{"compound": "Si4Ti5", "space_group": "Pnma", "system": "(301) slab", "method": "r²SCAN", "E_surf [J/m2]": 2.2}
{"compound": "La6GaSi2", "space_group": "P-62m", "method": "r2SCAN+rVV10", "bulk modulus B_0 [GPa]": 53}
{"compound": "PuNi3-type Ir3Y", "system": "(01-18) slab", "method": "r²SCAN", "E_surf [J/m2]": 2.1}
{"compound": "B6Co20Mn3", "space_group": "Fm-3m", "method": "r²SCAN", "bulk modulus B_0 [GPa]": 200}
{"compound": "SSbSc2", "space_group": "R-3m", "system": "(10-14) slab", "method": "r2SCAN+rVV10", "workfunction [eV]": 3.6}
{"compound": "AgGeP3Si", "space_group": "Cm", "system": "(11-2) slab", "method": "r²SCAN", "E_surf [J/m2]": 0.6}
{"compound": "Ga2GeI8", "space_group": "C2/m", "system": "(201) surface", "method": "r2SCAN+rVV10", "E_surf [J/m2]": 0.1}
{"compound": "AgSbSe2", "space_group": "Pnma", "method": "HSE06", "calculated band gap E_g [eV]": 1.5, "experimental value": "AgSbSe2 (Fm-3m): band gap 0.58 eV (298 K)"}